Computed values

ZrSe3 in P21/m; r2SCAN+rVV10 (remark: doubtful: the gap is so narrow that the bands may be crossed or inverted); calculated electronic band gap: 0.14 eV; vs measured: optical gap 1.2 eV (ZrSe3 type, optical absorption)
ordered WSe1.5S0.5 in Cm, monoclinic, ultrathin sheet, 2-layer-thick film; HSE06@PBE; calculated electronic band gap: 1.81 eV